PBE+D3(BJ) run on ordered MoS0.5Se1.5 in P-3m1 (remark: without LO-TO splitting) finished: highest zone-center phonon = 433 cm-1
PBEsol run on InAlGe in P63/mmc finished: volume = 22 Å³/atom
MS2 run on PbSnO2, sheet, +2% uniaxial strain in its plane, at right angles to a shortest lattice vector finished: computed smallest direct gap = 2.653 eV
HSEsol run on Mn2O4Zn in I41/a (remark: not the ground state) finished: magnetic moment = 1.1 μB/atom
LDA run on O3SeTa2 in P3m1 finished: formation energy = -2.1 eV/atom
PBE run on GeSc2Te4 in I-4m2 finished: lattice constant a = 5.909 Å, lattice constant c = 11.72 Å, density = 5.462 g/cm³, mean distance to the nearest neighbour = 2.911 Å
WC run on violarite (FeNi2S4) in Fd-3m (remark: doubtful: it includes the strain energy of another functional's geometry) finished: formation energy = -0.5 eV/atom
HSE06 run on AlO3Sc in Pm-3m finished: computed smallest direct gap = 3.765 eV
Tersoff (force field) run on ordered Ge0.625Si0.375 in P3m1, +2.4% axial strain in the [1-100] direction finished: lowest optical phonon at the zone centre (negative if imaginary) = 71.86 cm⁻¹
r2SCAN run on O4TaTi in P-4m2 finished: volume = 10 Å³/atom
PBEsol run on Y6CoBr10 in P-1, -1% uniaxial strain along [100] (remark: doubtful: the cells may differ in a second way, such as a distortion that only some of them made, so their differences needn't come from the stated change) finished: largest spin moment on one atom = 0.067 μB, energy relative to the unstrained cell = 1.000 meV/atom, uniaxial stress, positive in tension = -0.453 GPa
PBEsol run on In3PAs2 in P3m1 finished: density = 5.335 g/cm³, mean distance to the nearest neighbour = 2.590 Å, lattice constant a = 4.255 Å, lattice constant c = 10.43 Å, mean distance from the In site to its 4 nearest neighbours = 2.606 Å